DFT results

| Formula | Symmetry | System | Theory | Remark | Result |
|---|---|---|---|---|---|
| AuAg2In | I4/mmm, no. 139 | Ni_Ag, on 1 of 18 sublattice sites | r²SCAN | - | near-Fermi-level density of states (DOS, window half-width ≈ 0.4 eV) 0.301 states/eV per atom |
| ZrPtSi2 | Cmcm, no. 63 | As_Si (3-fold site), on 1 of 36 sublattice sites | HSE06 | - | near-Fermi-level density of states (DOS, window half-width ≈ 0.4 eV) 0.190 states/eV per atom |
| CaTiF6 (calcium fluorotitanate) | Fm-3m, no. 225 | (1 1 0) face, slab thickness = 11.6 Å | BEEF-vdW | - | computed minimum direct band gap 3.794 eV |
| CrRuIr6 | P4/mmm | Co substituting for Ru, 1 in 4 | PBEsol | doubtful | near-Fermi-level density of states (DOS, window half-width ≈ 0.4 eV) 0.950 states/eV per atom; spin polarization near the Fermi level -1.47 %; M_tot per cell 2.009 μB; maximum site-projected spin moment 1.423 μB |